DFT results

When an In atom (neighbours O at 2.04, 2.09, 2.09 and 2.60 Å; nearest metal Ga at 3.20 Å; 1.72 Å from the defect) at an O vacancy (charge +1; the missing O was bonded to 2 In and 1 Ga; nearest metals In at 1.7 Å, Ga at 1.9 Å, In at 2.3 Å, Ga at 3.7 Å and Ga at 3.7 Å) in non-crystalline InGaZnO4 is calculated with r²SCAN (remark: not checked against measurements; a learned potential made the glass; this method's Ga and In couplings were 30 to 70% too small in two measured radicals; the isotropic part lacks core polarization; this form is never the stable one in HSE06), the isotropic part of the ¹¹⁵In hyperfine tensor is 999 MHz, the A_min(¹¹⁵In) (hyperfine principal value of smallest magnitude) is 935 MHz, the intermediate-magnitude principal value of the ¹¹⁵In hyperfine tensor is 939 MHz and the largest-magnitude principal value of the ¹¹⁵In hyperfine tensor is 1123 MHz.